Simulation summary

When orthorhombic yttrium indium oxide is calculated with HSE06, the hole effective mass m_h* harmonically averaged over directions is 1.080 m_e.
We ran r2SCAN+SOC on Cs2HgI [Cmcm] (remark: doubtful) and found that its average DOS within approximately ±0.2 eV of the Fermi level is 0.425 states/eV per atom.
We ran r²SCAN on titanite-type CaAlTaO5 and found that its mean electronic dielectric constant ε_∞ is 3.664 and its long-wavelength refractive index n_∞ averaged over polarisation directions is 1.914.
When Hf2TiS3Se3 [R3] is calculated with r²SCAN (remark: doubtful: it includes the strain energy of another functional's geometry), the E_f is -1.58 eV/atom.